DFT results

A neutral vacant Sn site in tetragonal MgTl$_{2}$SnTe$_{4}$ (magnesium thallium tin telluride) (#121) (32-site supercell, all Δμ = 0 relative to the elemental phases) was studied in WC (remark: doubtful: it includes the strain energy of another functional's geometry), where its formation energy equals 2.25 eV.
The neutral Pd self-interstitial in tetragonal LuPd$_{2}$Si$_{2}$ (lutetium palladium silicide) (#139) (25-site supercell, all Δμ = 0 relative to the elemental phases) was studied in OFR2 (remark: doubtful: it includes the strain energy of another functional's geometry), where its formation energy equals 1.21 eV.
Within SevenNet-0 (machine-learned potential), a neutral vacant B site (site 2 of 2) in orthorhombic CaCr$_{2}$B$_{6}$ (calcium chromium boride) (#71) (27-site supercell, all Δμ = 0 relative to the elemental phases) is found to have a formation energy of 1.98 eV.
Within vdW-DF, a neutral vacant S site in orthorhombic ordered SnS$_{0.5}$Se$_{1.5}$ (#31) (24-site supercell, all Δμ = 0 relative to the elemental phases) (remark: doubtful: it includes the strain energy of another functional's geometry) is found to have a formation energy of 1.14 eV.
A neutral Ni vacancy in TiNi2Si6 (P-3m1) (36-atom cell, from the pure elements) was studied in optB88-vdW (remark: doubtful: it includes the strain energy of another functional's geometry), where its formation energy equals 1.73 eV.
Within PET-OMat-S (machine-learned potential), a neutral Se-on-S antisite (site 1 of 2) in MnGa2S2Se2 (P1) (35-atom cell, from the pure elements) is found to have a formation energy of 0.21 eV.
Within MACE-MPA-0 (machine-learned potential), neutral Nb on the Co site (site 4 of 4) in trigonal Mg-Nb-Co compound Mg$_{3}$NbCo$_{8}$ (#156) (36-site supercell, all Δμ = 0 relative to the elemental phases) is found to have a formation energy of 0.92 eV.
The neutral Zr self-interstitial in trigonal K$_{3}$ZrNb$_{2}$O$_{9}$ (potassium zirconium niobium oxide) (#164) (30-site supercell, all Δμ = 0 relative to the elemental phases) was studied in DFT (PBEsol), where its formation energy equals -3.11 eV.
Neutral Ga on the P site in orthorhombic Ga$_{3}$NP$_{2}$ (#44) (30-site supercell, all Δμ = 0 relative to the elemental phases) was studied in hybrid DFT (HSE06) (remark: doubtful: it includes the strain energy of another functional's geometry), where its formation energy equals 2.77 eV.
Neutral Li in an interstitial position in cubic CuMnFe$_{4}$O$_{8}$ (copper manganese iron oxide) (#216) (28-site supercell, all Δμ = 0 relative to the elemental phases) was studied in DFT (r2SCAN), where its formation energy equals -1.54 eV.
Neutral H in an interstitial position in monoclinic MnAlB (manganese aluminum boride) (#12) (36-site supercell, all Δμ = 0 relative to the elemental phases) was studied in DFT-LDA (remark: doubtful: it includes the strain energy of another functional's geometry), where its formation energy equals 0.05 eV.
Neutral O in an interstitial position in cubic Li-Tl compound Li$_{3}$Tl (#225) (32-atom supercell, Li-rich conditions) was studied in DFT (PBEsol), where its formation energy equals -3.45 eV.
Within DFT (r2SCAN), a neutral Ru vacancy in SrRuFeGe2 (I-4m2) (25-atom cell, from the pure elements) is found to have a formation energy of 1.27 eV.
A neutral O interstitial in MgZn2S3 (Cmc21) (48-atom cell, from the pure elements) was studied in MS1 (remark: doubtful: it includes the strain energy of another functional's geometry), where its formation energy equals -0.75 eV.
Within MACE-MPA-0 (machine-learned potential), a neutral vacant Fe site (site 6 of 6) in orthorhombic Mn-Fe-Ga compound MnFe$_{14}$Ga (#65) (32-site supercell, all Δμ = 0 relative to the elemental phases) is found to have a formation energy of 1.79 eV.
Neutral O in an interstitial position in tetragonal Ca-Mg compound Ca$_{5}$Mg (#123) (24-atom supercell, Ca-rich conditions) was studied in DFT-LDA, where its formation energy equals -5.74 eV.
A neutral Se vacancy (site 2 of 5) in Hf4TaSe10 (P-3m1) (45-atom cell, from the pure elements) was studied in SevenNet-l3i5 (machine-learned potential) (remark: doubtful: it includes the strain energy of another functional's geometry), where its formation energy equals 2.82 eV.
Within DFT (r2SCAN), neutral Hf on the Pd site in cubic Hf-Fe-Pd compound HfFe$_{4}$Pd (#216) (24-site supercell, all Δμ = 0 relative to the elemental phases) is found to have a formation energy of -0.45 eV.
Within DFT-LDA, a neutral vacant Ga site (site 6 of 6) in monoclinic Ga$_{6}$Al$_{2}$N$_{5}$P$_{3}$ (#6) (32-site supercell, all Δμ = 0 relative to the elemental phases) (remark: doubtful: it includes the strain energy of another functional's geometry) is found to have a formation energy of 3.15 eV.
Within MACE-MPA-0 (machine-learned potential), a neutral vacant Pd site in tetragonal Mg-Pd compound Mg$_{5}$Pd (#123) (24-atom supercell, Pd-rich conditions) is found to have a formation energy of 1.67 eV.
A neutral vacant Ag site in orthorhombic Ca-Ag-Bi compound CaAgBi (#36) (24-site supercell, all Δμ = 0 relative to the elemental phases) was studied in PET-OMAD-S (machine-learned potential), where its formation energy equals 0.27 eV.
A neutral vacant Se site (site 2 of 2) in orthorhombic ordered ScSe$_{0.75}$S$_{0.25}$ (#65) (32-site supercell, all Δμ = 0 relative to the elemental phases) was studied in MS-B86bl (remark: doubtful: it includes the strain energy of another functional's geometry), where its formation energy equals 3.41 eV.
Within DFT (PBEsol), a neutral vacant Ir site (site 2 of 3) in tetragonal La$_{2}$Ir$_{4}$SbAs$_{3}$ (#115) (30-site supercell, all Δμ = 0 relative to the elemental phases) is found to have a formation energy of 0.50 eV.
Within DFT (r2SCAN), a neutral Au vacancy (site 3 of 3) in PdAu3 (Pmm2) (32-atom cell, Pd-rich) is found to have a formation energy of 0.81 eV.